{"compound": "carbon", "space_group": "No. 227", "system": "(Sn(C) + B(C)) complex, charge +1, atom: C with 1 B at 1.53 Å, 3 C at 1.54 to 1.59 Å and 1 Sn at 2.48 Å, 1.5 Å from the defect", "method": "r2SCAN ΔSCF", "remark": "such values missed their lab check; one k-point can split like atoms by about 0.3 eV", "core-level C 1s binding-energy shift (relative to the perfect crystal) [eV]": 0.60, "initial-state part of the C 1s shift (relative to the perfect crystal) [eV]": 0.78, "final-state (screening) part of the C 1s shift (relative to the perfect crystal) [eV]": -0.18}
{"compound": "H-covered Ru(0001) (θ = 1 ML, fcc sites)", "system": "C atom (bonded to 2 H and C, and to 2 Ru of the surface) of intact adsorbed C2H2, surface coverage 0.99 nm⁻²", "method": "RPBE ΔSCF on r2SCAN+rVV10 geometries", "remark": "not checked against measurements; at best metastable, as a reacted form is lower; a bond of the surface opens", "core-level C 1s binding-energy shift (relative to C bonded to H and C in gaseous C2H2, after adding the adsorbate-free surface's work function) [eV]": -2.49}
{"compound": "bare Ta(110) slab", "system": "C atom (bonded to 3 H and C; one of 2 alike) of intact adsorbed acetylacetone (enol), surface coverage 0.81 nm⁻²", "method": "PBEsol ΔSCF on r2SCAN+rVV10 geometries", "remark": "not checked against measurements", "core-level C 1s binding-energy shift (relative to C bonded to 3 H and C in gaseous Hacac, a mean over 2 such atoms, after adding the adsorbate-free surface's work function) [eV]": -1.17}
{"compound": "4H-silicon carbide", "system": "Ag(Si), 4H polytype, charge -3, on the Si site with 4 C at 1.88 to 1.89 Å, atom: C with 3 Si at 1.79 Å and 1 Ag at 2.14 Å, 2.1 Å from the defect", "method": "PBEsol ΔSCF on r2SCAN geometries", "remark": "such values missed their lab check", "core-level C 1s binding-energy shift (relative to the same site in the perfect crystal) [eV]": -2.19, "core-level C 1s binding-energy shift (relative to the mean over C's sites in the perfect crystal) [eV]": -2.16}
{"compound": "(101) face of alpha-cristobalite SiO₂ carrying 4.9 hydroxyls per square nanometre as single silanols", "system": "C atom (in C12H15Hf; bonded to H, 2 C and Hf; one of 8 alike) of the adsorbed product of the step O-Hf(MeCp)2(OMe)* → O-HfH(MeCp)2* + H2C=O (earlier: Hf(MeCp)2Me(OMe) binds at O-H and loses Me as CH4), surface coverage 0.61 nm⁻²", "method": "PBEsol ΔSCF on r2SCAN+rVV10 geometries", "remark": "not checked against measurements; the product may have lower forms", "core-level C 1s binding-energy shift (relative to C bonded to H, 2 C and Hf in gaseous Hf(MeCp)2Me(OMe), a mean over 4 such atoms) [eV]": 0.40}
{"compound": "α-Al2O3", "space_group": "R-3c", "system": "C on Al's site next to Si on Al's site, charge 0, atom: C with 3 O at 1.50 Å and 1 Al at 2.10 Å, part of the defect", "method": "PBEsol ΔSCF on r2SCAN geometries", "remark": "such values missed their lab check; less sure, as charge may have moved towards the hole", "core-level C 1s binding-energy shift (relative to C on Al's site at charge +1) [eV]": -3.88}
{"compound": "bare GaN(10-10)", "system": "C atom (bonded to O and 2 C, and to N of the surface) of intact adsorbed hexafluoroacetylacetone (enol), coverage 1.01 per nm²", "method": "PBEsol ΔSCF on r2SCAN+rVV10 geometries", "remark": "not checked against measurements; at best metastable, as a reacted form is lower", "core-level C 1s binding-energy shift (relative to C bonded to O and 2 C in gaseous Hhfac, 1.23, 1.43 and 1.54 Å from its heavy neighbours) [eV]": -1.53}
{"compound": "clean m-HfO₂(-111)", "system": "C atom (in C4H12NSi; bonded to 3 H and C; one of 2 alike) of the adsorbed product of the step SiH2(NEt2)2 → SiH2(NEt2)* + NEt2*, surface coverage 0.76 nm⁻²", "method": "PBEsol ΔSCF on r2SCAN+rVV10 geometries", "remark": "not checked against measurements; the product may have lower forms", "core-level C 1s binding-energy shift (relative to C bonded to 3 H and C in gaseous SiH2(NEt2)2) [eV]": -0.04}
{"compound": "p(2×2)-O/Ir(111) (0.25 ML, fcc hollow)", "system": "C atom (bonded to 3 H and N; C-N 1.35 Å; one of 2 alike) of intact adsorbed ZrCp(NMe2)3, surface coverage 0.98 nm⁻²", "method": "PBEsol ΔSCF on r2SCAN+rVV10 geometries", "remark": "not checked against measurements", "core-level C 1s binding-energy shift (relative to C bonded to 3 H and N in gaseous ZrCp(NMe2)3, after adding the adsorbate-free surface's work function) [eV]": -0.35}
{"compound": "SiO₂/4H-SiC stack with (0001) and (000-1) interfaces", "system": "C atom (bonded to 3 Si at 1.79 Å; 2.2 Å from the defect's centre; 3.9 Å into the 4H-SiC from the interface at the Si face (0001) of 4H-SiC) at a Si vacancy with added 2 H (charge -2; 3.4 Å into the 4H-SiC from the interface at the Si face (0001) of 4H-SiC) in a stack", "method": "r2SCAN ΔSCF on HSE06 geometries", "remark": "atoms' shifts narrowly missed their lab check; one small model of the interface", "core-level C 1s binding-energy shift (relative to the mean line inside the 4H-SiC without the defect) [eV]": -2.55}
{"compound": "bare W(110) slab", "system": "C atom (in C2H5N; bonded to 2 H and N, and to 2 W of the surface) of the adsorbed product of the step NMe2* → MeN=CH2* + H* (earlier: NMe2 is adsorbed alone), surface coverage 0.88 nm⁻²", "method": "r2SCAN ΔSCF on r2SCAN+rVV10 geometries", "remark": "not checked against measurements; the product may have lower forms", "core-level C 1s binding-energy shift (relative to C bonded to 3 H and N in gaseous HNMe2, after adding the adsorbate-free surface's work function) [eV]": -1.38, "initial-state part of the C 1s shift (relative to C bonded to 3 H and N in gaseous HNMe2, after adding the adsorbate-free surface's work function) [eV]": 2.45, "final-state (screening) part of the C 1s shift (relative to C bonded to 3 H and N in gaseous HNMe2, after adding the adsorbate-free surface's work function) [eV]": -3.83}
{"compound": "amorphous InGaZnO4 with 6.9 OH per nm²", "system": "C atom (bonded to 3 H and In; C-In 2.20 Å) of intact adsorbed (3-dimethylaminopropyl)dimethylindium, coverage 0.86 per nm²", "method": "HSE06 ΔSCF on r2SCAN+rVV10 geometries", "remark": "not checked against measurements; one small patch, and a learned potential made the glass; the surface is metastable, as it has a lower form; partly dissociated, with a bond stretched by over 18%; a bond of the surface opens", "core-level C 1s binding-energy shift (relative to C bonded to 3 H and In in gaseous InMe2(dmp)) [eV]": -0.37}
{"compound": "gaseous chloromethane (CH3Cl)", "system": "C atom (bonded to 3 H and Cl), in the isolated-molecule limit", "method": "all-electron r2SCAN ΔSCF on r2SCAN+rVV10 geometries", "core-level C 1s binding-energy shift (relative to C bonded to 4 H in gaseous CH4) [eV]": 1.70}
{"compound": "bare Cu(100) slab", "system": "C atom (bonded to H, 2 C and Hf; one of 5 alike) of intact adsorbed HfCp(NMe2)3, surface coverage 0.99 nm⁻²", "method": "RPBE ΔSCF on r2SCAN+rVV10 geometries", "remark": "not checked against measurements; the hole is probably overscreened in this small cell; a charge-transfer final state, so the main line may lie higher", "core-level C 1s binding-energy shift (relative to C bonded to H, 2 C and Hf in gaseous HfCp(NMe2)3, after adding the adsorbate-free surface's work function) [eV]": -0.06}
{"compound": "bare rutile TiO2(110)", "system": "C atom (in C6H14N; bonded to 3 H and C; one of 4 alike) of the adsorbed product of the step SiH3(NiPr2) → SiH3* + NiPr2*, coverage 0.87 per nm²", "method": "HSE06 ΔSCF on r2SCAN+rVV10 geometries", "remark": "not checked against measurements; the product may have lower forms", "core-level C 1s binding-energy shift (relative to C bonded to 3 H and C in gaseous SiH3(NiPr2)) [eV]": -0.33}
{"compound": "O(2×1)/Mo(110) with threefold-hollow adsorption at θ_O = 0.5", "system": "C atom (bonded to O and Ru, and to 3 Mo of the surface; one of 2 alike) of intact adsorbed tricarbonyl(1,3-cyclohexadiene)ruthenium, surface coverage 0.89 nm⁻²", "method": "r2SCAN ΔSCF on r2SCAN+rVV10 geometries", "remark": "not checked against measurements; a bond of the surface opens", "core-level C 1s binding-energy shift (relative to C bonded to O and Ru in gaseous Ru(chd)(CO)3, after adding the adsorbate-free surface's work function) [eV]": -3.27, "initial-state part of the C 1s shift (relative to C bonded to O and Ru in gaseous Ru(chd)(CO)3, after adding the adsorbate-free surface's work function) [eV]": 0.22, "final-state (screening) part of the C 1s shift (relative to C bonded to O and Ru in gaseous Ru(chd)(CO)3, after adding the adsorbate-free surface's work function) [eV]": -3.49}